| Formula | System | Method | Remark | Result |
|---|---|---|---|---|
| Si(100)-(2×1), with one H on each dimer atom | etch step (*Si)Si(OH)3 + HF(g) → *SiH + SiF(OH)3(g) (HF breaking the last Si-Si back bond; once the site has reacted with 2 H2O), 1.18 nm² cell | transition-state theory on rev-vdW-DF2//r²SCAN+rVV10 | r2SCAN+rVV10 missed its lab check on barriers | lg(r/s⁻¹) per free surface site at 25 °C, starting from the gas at a pressure of 1 Torr -12.9; lg(r/s⁻¹) per free surface site at 250 °C, starting from the gas at a pressure of 1 Torr -6.2; lg(r/s⁻¹) per free surface site at 600 °C, starting from the gas at a pressure of 1 Torr -2.5; base-10 logarithm of the forward rate constant in s⁻¹ at 25 °C, with the adsorbed state as the initial state -9.6; base-10 logarithm of the forward rate constant in s⁻¹ at 250 °C, with the adsorbed state as the initial state -0.1; base-10 logarithm of the forward rate constant in s⁻¹ at 600 °C, with the adsorbed state as the initial state 5.0 |
| amorphous SiO₂ with 1.4 free OH per nm² | ligand transfer O* + TiF4 → O-TiF3* + F*, which hands F to a top Si atom (originally bonded to 4 O), 1.45 nm² surface cell | transition-state theory on HSE06-D3(BJ)//r²SCAN+rVV10 | not checked against measurements; a higher saddle may lie on the way; one patch of a glass that a learned potential made; the barrier may be largely the molecule's release from another site; the site is in a strained three-membered ring; the surface is metastable, as it has a lower form | lg(r/s⁻¹) per free surface site at 150 °C, starting from the gas at a pressure of 1 Torr 2.0; lg(r/s⁻¹) per free surface site at 250 °C, starting from the gas at a pressure of 1 Torr 1.7; lg(r/s⁻¹) per free surface site at 350 °C, starting from the gas at a pressure of 1 Torr 1.6; base-10 logarithm of the forward rate constant in s⁻¹ at 150 °C, with the adsorbed state as the initial state 2.8; base-10 logarithm of the forward rate constant in s⁻¹ at 250 °C, with the adsorbed state as the initial state 4.5; base-10 logarithm of the forward rate constant in s⁻¹ at 350 °C, with the adsorbed state as the initial state 5.7 |